Computed values

Crystal, Space group, System, Functional, Remark, Density of states within about 0.4 eV of the Fermi level [states/eV per atom]
Ag6 Bi1 Mg1, "P-6m2, no. 187", "substitutional Cd impurity at the Ag site (CdAg) (site 2 of 2), 1 in 18", HSE06, -, 0.292
Fe1 Sc3 Si3, "C2/m, no. 12", "substitutional Ni impurity at the Fe site (NiFe), 1 in 6", AM05, -, 0.647
ZrAu5Ag2, I4/mmm, -, vdW-DF-cx, -, 0.393
Co7 Ge6 Ti4, "Im-3m, no. 229", "substitutional Ga impurity at the Ge site (GaGe), 1 in 12", HSE06, -, 0.545
Y2Pd2Ga, P4/mbm, "neutral Pd vacancy, 30-atom cell", PBEsol, -, 0.623
Ag1 Al1 Au2, "P4/mmm, no. 123", "neutral missing Ag atom (VAg), 32-atom cell", SCAN+rVV10, -, 0.275
Ir7Si, Fm-3m, "neutral Ir vacancy (next to 10 Ir and 2 Si), 32-atom cell", HSEsol, "doubtful: the k-mesh, or the interpolation on it, may be too coarse", 0.511
Ag3 Ni3 Sn2, "Pmm2, no. 25", "neutral missing Ni atom (VNi) (site 1 of 2), 32-atom cell", PBEsol, -, 0.594
famatinite (Cu3SbS4), -, "substitutional Li impurity at the Sb site (LiSb), 1 in 4", LDA, -, 0.483
Ag3 Au2 Mg4, "P-3m1, no. 164", "neutral missing Ag atom (VAg) (14-fold site), 36-atom cell", HSE06, -, 0.247
BaMgAgGa, R3m, -, HSE06, -, 0.518
NbMoS2Se2, P-1, "neutral Nb vacancy, 24-atom cell", PBEsol, "doubtful: the average over energy may be far from the value at the Fermi level itself, and can even change the other way", 0.442